Calculated properties

AM05 run on cubic Cu7Ge (Fm-3m), +1.5% shear strain between [110] and [001] finished: near-Fermi-level density of states (DOS, window half-width ≈ 0.2 eV) = 0.264 states/eV per atom, E_strain = 0.962 meV per atom, τ = 1.680 GPa
PBEsol run on monoclinic Ti4PAsBiSb (P2/m), +3% biaxial strain in the (001) plane, other dimensions held finished: near-Fermi-level density of states (DOS, window half-width ≈ 0.2 eV) = 0.660 states/eV per atom, E_strain = 23.42 meV per atom, half-trace of the in-plane stress tensor (compression negative) = 6.301 GPa
LDA (VWN) run on tetragonal TiRuCuSn (I-4m2), on the lattice of TiRuIrSn finished: near-Fermi-level density of states (DOS, window half-width ≈ 0.2 eV) = 1.026 states/eV per atom, mean Fermi velocity ⟨vF⟩ = 1.731 10⁵ m/s
PBEsol run on tetragonal Ba2IrO4 (I4/mmm), +1.2% shear strain between [100] and [001] finished: near-Fermi-level density of states (DOS, window half-width ≈ 0.2 eV) = 0.512 states/eV per atom, E_strain = 0.290 meV per atom, τ = 0.520 GPa
HISS run on rhombohedral HfZrCrMo3 (R3m) (remark: doubtful: the average over energy may be far from the value at the Fermi level itself, and can even change the other way) finished: near-Fermi-level density of states (DOS, window half-width ≈ 0.2 eV) = 0.374 states/eV per atom
r2SCAN run on cubic TiCu3 (Fm-3m) finished: near-Fermi-level density of states (DOS, window half-width ≈ 0.2 eV) = 0.700 states/eV per atom, mean Fermi velocity ⟨vF⟩ = 3.492 10⁵ m/s
TASK run on monoclinic Ca2HfZrSbP3 (Pm), +0.5% biaxial strain in the (001) plane finished: near-Fermi-level density of states (DOS, window half-width ≈ 0.2 eV) = 0.088 states/eV per atom
r2SCAN run on In4NAs3 (P3m1), on the lattice of In4NP3 finished: near-Fermi-level density of states (DOS, window half-width ≈ 0.2 eV) = 0.064 states/eV per atom
r2SCAN+SOC run on orthorhombic Ti3MoIr2 (Cmmm), +1% biaxial strain in the (001) plane finished: near-Fermi-level density of states (DOS, window half-width ≈ 0.2 eV) = 0.334 states/eV per atom, E_strain = 3.437 meV per atom, half-trace of the in-plane stress tensor (compression negative) = 3.835 GPa
LDA run on Ga5PBi2Sb2 (R3m) finished: near-Fermi-level density of states (DOS, window half-width ≈ 0.2 eV) = 0.074 states/eV per atom
LDA run on cubic WIr7 (Fm-3m) finished: near-Fermi-level density of states (DOS, window half-width ≈ 0.2 eV) = 0.690 states/eV per atom
rev-vdW-DF2 run on trigonal VWCN (P3m1), +1.6% uniaxial strain along [11-20], other dimensions held finished: near-Fermi-level density of states (DOS, window half-width ≈ 0.2 eV) = 0.227 states/eV per atom, mean Fermi velocity ⟨vF⟩ = 2.644 10⁵ m/s
LDA run on tetragonal ScMgPt2Al (I-4m2) finished: near-Fermi-level density of states (DOS, window half-width ≈ 0.2 eV) = 0.520 states/eV per atom
HSE06 run on NiPtAl2 (P4/mmm), +1.6% uniaxial strain along [001], other dimensions held finished: near-Fermi-level density of states (DOS, window half-width ≈ 0.2 eV) = 0.328 states/eV per atom, mean Fermi velocity ⟨vF⟩ = 8.443 10⁵ m/s, E_strain = 2.510 meV per atom, σ (uniaxial, tension positive) = 3.515 GPa
PBEsol run on rhombohedral AgInAu2Sn2 (R3m) finished: near-Fermi-level density of states (DOS, window half-width ≈ 0.2 eV) = 0.315 states/eV per atom, GH = 13.18 GPa, polycrystalline Young's modulus (Hill) = 37.52 GPa, elastic tensor component C11 = 102.9 GPa, elastic tensor component C12 = 72.69 GPa, elastic tensor component C13 = 68.82 GPa
PBEsol run on tetragonal Y2NiN2 (I4/mmm) finished: near-Fermi-level density of states (DOS, window half-width ≈ 0.2 eV) = 0.255 states/eV per atom, GH = 91.38 GPa, polycrystalline Young's modulus (Hill) = 229.2 GPa, elastic tensor component C11 = 288.7 GPa, elastic tensor component C12 = 95.56 GPa, elastic tensor component C13 = 70.68 GPa